Calculated properties

cyclo[CH(O)CHCHCHCH]* on Mo(111) was studied in r²SCAN+rVV10//rev-vdW-DF2 (remark: the same calculation in rev-vdW-DF2 missed its lab check), where its formation energy (against H2O(g), CH4(g) and H2(g)) equals 4.23 eV.
F_O in a-InGaZnO$_{4}$ (on a threefold O site with Ga (1.85, 1.86 Å) and Zn (2.11 Å) neighbors in the defect-free host, Fermi energy at the conduction band edge, with respect to ½F$_{2}$ and ½O$_{2}$) was studied in r²SCAN (remark: a learned potential made the glass; not checked against measurements; one site in one model; includes a lasting rearrangement of the glass), where its formation energy (charge -1) equals -0.86 eV.
the CH$_{3}$C(CH)OH/Ru(0001) adsorption system was studied in r²SCAN+rVV10//rev-vdW-DF2 (remark: the same calculation in rev-vdW-DF2 missed its lab check), where its formation energy (against CH4(g), H2O(g) and H2(g)) equals 2.13 eV.
surface-bound CH$_{2}$CNCH$_{2}$ on silicon-terminated NiSi$_{2}$(111) was studied in RPBE//rev-vdW-DF2 (remark: the same calculation in rev-vdW-DF2 missed its lab check), where its formation energy (against CH4(g), NH3(g) and H2(g)) equals 5.17 eV.
SiF$_{2}$I/MoSi$_{2}$(10$\bar{1}$1) (hexagonal phase, Si termination) was studied in optB88-vdW//rev-vdW-DF2 (remark: the same calculation in rev-vdW-DF2 missed its lab check), where its formation energy (against HF(g), SiH4(g), HI(g) and H2(g)) equals -4.28 eV.
cyclo[C(CH$_{3}$)(O)CHCHCHCH]* on Rh(111) was studied in optB88-vdW//rev-vdW-DF2 (remark: the same calculation in rev-vdW-DF2 missed its lab check), where its formation energy (against CH4(g), H2O(g) and H2(g)) equals 5.21 eV.
Within HSE06 (relaxed in HSE06), H_O (one H on an O site) in amorphous In-Ga-Zn oxide with In:Ga:Zn = 1:1:4 (mean over sites, E$_{F}$ = E$_{CBM}$, vs. ½O$_{2}$ and ½H$_{2}$) (remark: a learned potential made the glass; not checked against measurements; some of its traps are shallow in r2SCAN, and may ionise in a larger cell) is found to have a formation energy (charge -1) of 4.51 eV.
SiHI on Ni-terminated δ-Ni$_{2}$Si(100), indexed with b < a < c was studied in r²SCAN+rVV10//rev-vdW-DF2 (remark: the same calculation in rev-vdW-DF2 missed its lab check), where its formation energy (against SiH4(g), HI(g) and H2(g)) equals -2.73 eV.
the Ni(CH$_{3}$N(CH$_{3}$)CH$_{2}$CHN(CH$_{3}$)CH$_{3}$) adspecies on (111)-oriented Ni was studied in RPBE//rev-vdW-DF2 (remark: the same calculation in rev-vdW-DF2 missed its lab check), where its formation energy (against Ni(s), CH4(g), NH3(g) and H2(g)) equals 8.06 eV.
Ti(N(CH3)2)2(HCl)N adsorbed on N/Ti-terminated TiN(100) was studied in optB88-vdW//rev-vdW-DF2 (remark: the same calculation in rev-vdW-DF2 missed its lab check; some starts fell apart, so it may be short-lived), where its formation energy (against Ti(s), CH4(g), NH3(g), HCl(g) and H2(g)) equals 2.32 eV.
interstitial H near the interfaces of the Hf$_{0.5}$Zr$_{0.5}$O$_{2}$/SiO$_{2}$ stack on Si(001) (6.5 Å into the Si from interface 1, the upper (001) face of Si against SiO2, bonded to 2 Si at charge +1, bonded to 1 Si at charge -1, Fermi level at the VBM of Si, against H2 molecules) was studied in HISS (remark: one site in one model; its depth differs with its charge; not checked against measurements), where its formation energy (charge +1) equals 0.66 eV.
Within rev-vdW-DF2, AlH(N(CH$_{3}$)$_{2}$)/Al$_{3}$Ti(110) (Al-terminated) (remark: this method missed its lab check) is found to have a formation energy (against Al(s), CH4(g), NH3(g) and H2(g)) of 0.31 eV.